MACE-MPA-0 (machine-learned potential) predicts that HfNiRhZn (I-4m2) has a Hill-averaged shear modulus GH of 48.90 GPa, a Young's modulus E in the Hill approximation of 133.8 GPa, a c11 of 215.6 GPa, a c12 of 124.9 GPa, a c13 of 161.5 GPa and a c33 of 200.3 GPa.
r2SCAN+SOC gives Al9Hf2Sc (P4/mmm) a D(E) averaged from about 0.4 eV below to about 0.4 eV above EF of 0.346 states/eV per atom.
DFT-r2SCAN predicts that BaNi4O8 (R-3m) has a D(E) averaged from about 0.4 eV below to about 0.4 eV above EF of 0.491 states/eV per atom, a DOS spin polarization near EF of 85.19 % and a maximum site-projected spin moment of 1.083 Bohr magnetons.
DFT-r2SCAN gives an O dopant on a F site (OF) (next to 8 F, 1 La, 1 Na and 2 Sr) in F6LaNaSr (P3) (O doping level: 8.33%) a net spin magnetic moment per cell of 1 Bohr magnetons and a maximum site-projected spin moment of 0.906 Bohr magnetons.
PBEsol+SOC gives a (001) slab of CsI2Li (P4/nmm) (10.5 Å thick layer) a CBM depth below vacuum of 1.78 eV.
DFT (LDA) predicts that the (010) surface of Ba5Ca (Amm2) (6.4 Å film) (remark: doubtful: the cells may differ in a second way, such as a distortion that only some of them made, so their differences needn't come from the stated change) has a D(E) averaged from about 0.2 eV below to about 0.2 eV above EF of 0.891 states/eV per atom.
rVV10 predicts that a N dopant on a S site (NS) (site 2 of 3) in S3SeSnTa (P3m1) (1 out of 12) has a D(E) averaged from about 0.4 eV below to about 0.4 eV above EF of 0.426 states/eV per atom.
PET-MAD-S 1.6 (machine-learned potential) predicts that neutral interstitial H (H_i) in ScSe2Y (R3m) (28-atom supercell, referenced to the pure elements) has an E_form of -0.83 eV.
MS0 gives a neutral Cu vacancy (VCu) (site 2 of 4) in AgCu8In3 (Cm) (36-atom host supercell) a D(E) averaged from about 0.4 eV below to about 0.4 eV above EF of 0.375 states/eV per atom.
PET-MAD-S 1.6 (machine-learned potential) predicts that AgBaMg2Zn (I4mm) has a lowest zone-center optical phonon frequency (negative if imaginary) of 82.24 cm-1.
DFT-r2SCAN gives a Pb dopant on a Ge site (PbGe) (site 4 of 12) in Ge3Si (R3m) (1 out of 36) a lattice parameter a of 3.985 Å, a c of 78.06 Å, an average distance from the impurity site to the 4 nearest atoms of 2.620 Å and a relative change in mean atomic volume of 1.392 %.
WC predicts that a neutral Au vacancy (VAu) in AuFeGa2Rh4 (P4/mmm) (32-atom host supercell) has a D(E) averaged from about 0.4 eV below to about 0.4 eV above EF of 0.791 states/eV per atom, a DOS spin polarization near EF of 4.90 %, a net spin magnetic moment per cell of 16.68 Bohr magnetons and a maximum site-projected spin moment of 3.168 Bohr magnetons.
DFT-PBEsol gives SnSi3C2Ge2 (Fmm2) a lowest zone-center optical phonon frequency (negative if imaginary) of 75.59 cm-1.
DFT-r2SCAN predicts that a neutral Au vacancy (VAu) in AuPd2Se3 (P-3m1) (36-atom host supercell) has a mean radial displacement of the defect's first coordination shell (positive outward) of 0.073 Å and a max. displacement of host atoms of 0.103 Å.
DFT-HSE06 gives Ca2Ni2Zn (Immm) (remark: doubtful: it includes the strain energy of another functional's geometry) a ΔEf of -0.18 eV/atom.
WC+SOC gives the (0001) surface of NbGe2 (P6422) (13.5 Å film) a calculated band gap of 0.00 eV. As measured, bulk NbGe2 (CrSi2 type, P6222) has a band gap of 0 eV (metallic, no gap).
DFT-PBEsol predicts that a (10-10) slab of NSnY2 (P6_3/mmc) (15.1 Å thick layer) has a calculated band gap of 0.00 eV.
DFT-PBEsol gives B2TiW (Pmc2_1) a lowest zone-center optical phonon frequency (negative if imaginary) of 164.4 cm-1.
DFT-PBEsol predicts that AgLiRb2Te2 (P-4m2) has a c44 of 8.56 GPa, a Hill-averaged Poisson ratio of 0.281, an isotropic aggregate VP of 2.812 km/s, a polycrystalline transverse sound velocity of 1.553 km/s and an elastic-constant Debye temperature TD of 163.3 K.
BEEF-vdW predicts that Ba3Os2RuRh3P6 (F222) has a D(E) averaged from about 0.4 eV below to about 0.4 eV above EF of 0.392 states/eV per atom.
DFT-r2SCAN gives a (11-20) slab of O2SnV (R-3m) (6.1 Å thick layer) (remark: doubtful) a D(E) averaged from about 0.2 eV below to about 0.2 eV above EF of 0.320 states/eV per atom, a DOS spin polarization near EF of 69.44 % and a maximum site-projected spin moment of 1.929 Bohr magnetons.
DFT-HSE06 gives the (110) surface of Ti3Ni2 (P4/mmm) (8.4 Å film) (remark: doubtful: it includes the strain energy of another functional's geometry) a surface energy σ of 1.56 J m⁻².
r2SCAN+SOC predicts that a (001) slab of AsTi2 (Pnma) (8.1 Å thick layer) has a D(E) averaged from about 0.2 eV below to about 0.2 eV above EF of 0.888 states/eV per atom.
mBEEF predicts that As3Ga2In4Sb3 (P3m1) has a calculated highest occupied to lowest unoccupied eigenvalue gap of 0.000 eV.